Simulation summary

compound; symmetry; method; calculated minimum direct band gap [eV]
RbBr2Cl; R3m, No. 160; DFT-HSE06; 3.54
BrF5; Cmc21, No. 36; r2SCAN+rVV10; 4.24
LiPHF5; P4/n, No. 85; DFT-HSE06; 9.77
NiVO3; P-1, No. 2; r2SCAN+U; 1.30